Y₂VAsO₈ [I4̄, #82] | vdW-DF3-opt2 | Θ_D (elastic): 530.1 K
FeIn₂O₄ [I4₁/amd, #141], neutral Fe vacancy (VFe), 28-atom cell | hybrid DFT (HSE06) | net spin magnetization integrated over the cell: 14 μ_B | maximum local spin moment: 4.021 μ_B
CsNa₂Bi [R3̄m, #166], neutral Bi vacancy (VBi), 32-atom cell | DFT (r2SCAN) (remark: doubtful) | net spin magnetization integrated over the cell: 0.926 μ_B
Cd₃HgZn₂S₆ [P3m1, #156], P on the S site (PS) (site 5 of 6), 1 in 18 | DFT (r2SCAN) (remark: doubtful: the moment doesn't fit the electron count, so bands are partly filled on this k-mesh) | net spin magnetization integrated over the cell: 0.527 μ_B | maximum local spin moment: 0.090 μ_B